Calculated properties

[PBE] CoNi3Si8 (C2/m, #12), uniaxial [010] strain of -1%: calculated band-gap energy = 0.00 eV